Calculated properties

CsAgBaBr4 [#11] was studied in r2SCAN+rVV10 shifted to the HSE06 gap, where its n∞ equals 1.82, its clamped-ion dielectric permittivity ε(∞) equals 3.31, its index of refraction n for 589 nm light equals 1.86, its long-wavelength birefringence equals 0.049, its Δn(589 nm) equals 0.053 and its Abbe's number equals 30.
Within DFT (r2SCAN), SrNi2Zn2 [#139] is found to have an energy width ΔE of the hyperbolic window of 0.00 eV and an absorptive part ε2 of the interband dielectric function averaged from 800 to 2500 nm of 29.